DFT (PBEsol) gives TaIrCu in Imm2 a K0 of 259 GPa. DFT (PBEsol) gives rhombohedral Au1 La2 Pt1 in R3̄m, #166 a K0 of 71 GPa. DFT (PBEsol) gives hexagonal Ge2 Pd6 Si1 in P6̄, #174 a K0 of 180 GPa. SevenNet-l3i5 (machine-learned potential) gives tetragonal Al4 Cu3 Ti1 in P4/mmm, #123 (remark: doubtful: it relaxed to a cell whose proportions differ from the given one's by over 8%) a K0 of 112 GPa.